First-principles data

amorphous La0.8Si0.2O1.6 on monolayer WS2 | r2SCAN (remark: a learned potential made the glass; this method failed its lab check) | insulator density 5.597 g cm⁻³ | high-frequency dielectric constant of the insulator 3.793
P-6m2 InSe(0001)/Cmcm Al2TiO5(010) heterostructure | r2SCAN+rVV10 with HSE06 band edges | valence band offset Ev(InSe) − Ev(Al2TiO5) 3.40 eV | conduction band offset Ec(InSe) − Ec(Al2TiO5) -0.22 eV
Fm-3m Fe3Al(100) on Pm-3m BaZrO3(100) | r2SCAN+rVV10 (remark: this method failed a lab check: work of separation) | work of interfacial separation 2.68 J m-2
V2H/4H-SiC(000-1) metal-semiconductor junction | r2SCAN | interfacial energy 1.44 J m-2
MgIn/O-terminated diamond(001) metal-semiconductor junction | r2SCAN | interfacial energy -5.64 J m-2
Pm-3m SrTl(111) on Pm-3m YB6(111) | r2SCAN+rVV10 | work of interfacial separation 1.40 J m-2 | shortest interatomic distance across the interface 2.82 Å | contact potential -1.69 eV
P4/nmm BaHfN2(001) on P3121 Se(10-10) | r2SCAN+rVV10 | work of interfacial separation 0.96 J m-2 | shortest interatomic distance across the interface 1.85 Å | interface dipole -2.62 eV
P42/mnm IrO2(110)/Pc Ag2ZnSiS4(010) | r2SCAN+rVV10 | shortest interatomic distance across the interface 1.91 Å | interface dipole 0.41 eV
I41/amd Mo2N(001)/P63/mmc PtSb(10-10) | r2SCAN+rVV10 | work of interfacial separation 1.76 J m-2 | shortest interatomic distance across the interface 2.64 Å | contact potential -0.78 eV
Pnnm PtGe2(010)/P42/nmc Zn3P2(001) | r2SCAN+rVV10 | shortest interatomic distance across the interface 2.37 Å | interface dipole 0.42 eV
F-43m CuBr(110) on P-4m2 AlInAs2(100) [zincblende (110)], fit 3 | r2SCAN+rVV10 with HSE06 band edges (remark: this method missed its lab check) | valence band offset Ev(CuBr) − Ev(AlInAs2) -0.52 eV | conduction band offset Ec(CuBr) − Ec(AlInAs2) 0.27 eV
Zr0.7La0.3O1.59N0.18 on top of 4H-SiC | r2SCAN with hybrid band edges (remark: a learned potential made the glass; this method failed a lab check: barrier for electrons) | conduction band offset Ec(Zr0.7La0.3O1.59N0.18) − Ec(4H-SiC) 0.017 eV
P-3m1 CaMg2Sb2(0001)/I4/mmm CaO2(001) | r2SCAN+rVV10 | work of interfacial separation 2.31 J m-2 | shortest interatomic distance across the interface 1.89 Å | interface dipole -0.24 eV
Au/InGaP2(001) metal-semiconductor junction | r2SCAN with HSE06 band edges (remark: this method failed a lab check: a barrier's change between two contacts on one III–V crystal; this method failed a lab check: a barrier's change between two nitrides or other such compounds on Si or Ge) | electron barrier height 0.98 eV | hole barrier height 0.75 eV
monolayer ZrS3 on a TaN(110) electrode | r2SCAN+rVV10 with HSE06 band edges (remark: the sheet didn't stay whole; this method failed a lab check: a barrier's change between two contacts, against spectra) | electron barrier height -0.426 eV | hole barrier height 2.45 eV
monolayer ZrNCl on a Ga(010) electrode | r2SCAN+rVV10 with HSE06 band edges (remark: this method failed a lab check: a barrier's change between two contacts, against spectra) | electron barrier height 0.236 eV | hole barrier height 2.645 eV